LDA gives NbNO2F6 (space group C2/m) a calculated lowest direct bandgap of 3.745 eV.

r2SCAN predicts that Fe2Co9Pd (space group P3m1) (+2% axial strain along [0001] at fixed cross-section) has a net magnetization of 1.78 Bohr magnetons per atom.

r2SCAN predicts that MgMnSn2O6 (space group R3) has a net magnetization of 0.50 Bohr magnetons per atom.

LDA gives POCl3 (space group Pmn21) an electron effective mass m* of 1.21 mₑ.

r2SCAN predicts that VMn2GaO6 (space group R3) (biaxially strained by -0.8% in the (0001) plane) has an a-axis length of 5.021 Å, a lattice parameter c of 13.76 Å, a theoretical density of 5.413 g cm⁻³, a mean nearest-neighbor separation of 1.932 Å, a shortest O nearest-neighbour distance of 1.911 Å and a d_max from O to its first coordination shell of 2.116 Å.

HSE06 predicts that Be2SnPbAs4 (space group I-4) (external pressure of 3 GPa) has an a-axis length of 5.558 Å, a lattice parameter c of 11.20 Å, a theoretical density of 6.179 g cm⁻³, a mean nearest-neighbor separation of 2.329 Å, a shortest Be nearest-neighbour distance of 2.229 Å and a d_max from Be to its first coordination shell of 2.240 Å.

PBEsol predicts that ordered AlP0.8Sb0.2 (space group R3m) has a formation enthalpy of -0.43 eV per atom.

BEEF-vdW gives SrCaSe4 (space group Imma) (remark: doubtful: it includes the strain energy of another functional's geometry) an E − E(C2/m ordering) of -1.253 meV atom⁻¹.

r2SCAN+rVV10 gives Ca2LiGe3Al4 (space group P-4m2) a formation enthalpy of -0.29 eV per atom.

PBEsol predicts that LiRuC2O6 (space group R-3) has a wavenumber of the lowest-lying optical phonon at the Brillouin zone centre (negative if imaginary) of 226.4 cm^-1.

rVV10 gives Cd3LaZr2 (space group P4/mmm) a formation enthalpy of -0.13 eV per atom.

N12 gives Y2Ir2Co (space group Immm) (external pressure of 10 GPa) a V/N of 17.6 A^3/atom.